When cubic Pb₂GdAl₃O₈ (lead gadolinium aluminum oxide) (space group #224) is calculated with r²SCAN, the dNN(Al–O) is 1.74 angstrom, the dNN(Gd–O) is 2.29 angstrom and the dNN(Pb–O) is 2.34 angstrom.

When tetragonal PdAu₂Bi intermetallic (space group #123) is calculated with r²SCAN, the minimum Au–Au interatomic distance is 2.68 angstrom and the dNN(Pd–Bi) is 2.85 angstrom.

When monoclinic SrLaCuGaO₅ (space group #9) is calculated with r2SCAN+U, the dNN(Ga–O) is 1.81 angstrom, the dNN(Cu–O) is 1.93 angstrom, the dNN(La–O) is 2.45 angstrom and the dNN(Sr–O) is 2.52 angstrom.

We ran r²SCAN on tetragonal CaMnPdGe₂ (calcium manganese palladium germanide) (space group #119) and found that its minimum Ge–Ge interatomic distance is 2.49 angstrom, its dNN(Mn–Ge) is 2.54 angstrom, its dNN(Pd–Ge) is 2.54 angstrom and its dNN(Ca–Ge) is 3.18 angstrom.

We ran r2SCAN+rVV10 on rhombohedral KAg₂ScCl₆ (potassium silver scandium chloride) (space group #146) and found that its dNN(Sc–Cl) is 2.50 angstrom, its dNN(Ag–Cl) is 2.67 angstrom and its dNN(K–Cl) is 2.98 angstrom.

We ran r²SCAN on monoclinic CuMgPuSe₃ (copper magnesium plutonium selenide) (space group #11) and found that its dNN(Cu–Se) is 2.46 angstrom, its dNN(Mg–Se) is 2.69 angstrom and its dNN(Pu–Se) is 2.95 angstrom.

When trigonal NaPuSnBr₆ (sodium plutonium tin bromide) (space group #163) is calculated with r2SCAN+rVV10, the dNN(Pu–Br) is 2.87 angstrom, the dNN(Na–Br) is 2.91 angstrom and the dNN(Sn–Br) is 2.97 angstrom.

When Hf4IrCu (space group P4/mmm) is calculated with r²SCAN, the dNN(Hf–Ir) is 2.82 angstrom and the dNN(Hf–Cu) is 2.84 angstrom.